Simulation summary

compound, symmetry, method, result
AuMnLa2N, P4/mmm, DFT-r2SCAN, density of states at the Fermi level with spin-orbit coupling 0.59 per eV per atom
SrAgZnSn2, I-4m2, DFT-r2SCAN, density of states at the Fermi level with spin-orbit coupling 0.22 per eV per atom
GaIr4Zr2Si3, P-4m2, DFT-r2SCAN, density of states at the Fermi level with spin-orbit coupling 0.50 per eV per atom
Ga2Zn2ZrHf, P-3m1, DFT-r2SCAN, density of states at the Fermi level with spin-orbit coupling 0.34 per eV per atom
TaIr3, P63/mmc, DFT-r2SCAN, density of states at the Fermi level with spin-orbit coupling 0.34 per eV per atom; cohesive energy including spin-orbit coupling 7.40 eV atom⁻¹
Al4PtIr3Y2, P-4m2, DFT-r2SCAN, density of states at the Fermi level with spin-orbit coupling 0.47 per eV per atom; cohesive energy including spin-orbit coupling 5.70 eV atom⁻¹
Zr2HfSc9, P4/mmm, DFT-r2SCAN, density of states at the Fermi level with spin-orbit coupling 1.19 per eV per atom; cohesive energy including spin-orbit coupling 4.35 eV atom⁻¹
RhTlNaF6, P4_2nm, DFT-r2SCAN, density of states at the Fermi level with spin-orbit coupling 0.29 per eV per atom
Sc4Ru3Ir, I4/mmm, DFT-r2SCAN, density of states at the Fermi level with spin-orbit coupling 0.57 per eV per atom; cohesive energy including spin-orbit coupling 5.81 eV atom⁻¹
OsBi2O6, P-1, DFT-r2SCAN, density of states at the Fermi level with spin-orbit coupling 0.25 per eV per atom
K2Hg2Br5, C2/m, r²SCAN+rVV10, density of states at the Fermi level with spin-orbit coupling 0.07 per eV per atom
BaPt2As2, C2/m, DFT-r2SCAN, density of states at the Fermi level with spin-orbit coupling 0.06 per eV per atom
IrBaB, P4/nmm, r²SCAN+rVV10, density of states at the Fermi level with spin-orbit coupling 0.45 per eV per atom
Ga4IrMg, Pmma, DFT-r2SCAN, density of states at the Fermi level with spin-orbit coupling 0.17 per eV per atom
Co4Ir5, I4/mmm, DFT-r2SCAN, density of states at the Fermi level with spin-orbit coupling 1.05 per eV per atom; cohesive energy including spin-orbit coupling 5.53 eV atom⁻¹
In9Ir4Y11, Cmmm, DFT-r2SCAN, density of states at the Fermi level with spin-orbit coupling 0.50 per eV per atom